melt-quenched amorphous Si0.81La0.14Al0.05O0.655N0.833
functional: r2SCAN+rVV10
remark: a learned potential made the glass
electronic dielectric constant: 3.63
static dielectric constant: 9.80

melt-quenched amorphous Ge26Te24Se50
functional: r2SCAN+rVV10
remark: a learned potential made the glass
electronic dielectric constant: 8.20
static dielectric constant: 11.6

melt-quenched amorphous (ZnO)0.773(In2O3)0.147(Ga2O3)0.08
functional: r2SCAN+rVV10
remark: a learned potential made the glass
electronic dielectric constant: 4.26
static dielectric constant: 13.2

melt-quenched amorphous Si0.72Y0.28O0.572N0.858
functional: r2SCAN+rVV10
remark: a learned potential made the glass
electronic dielectric constant: 3.81
static dielectric constant: 11.0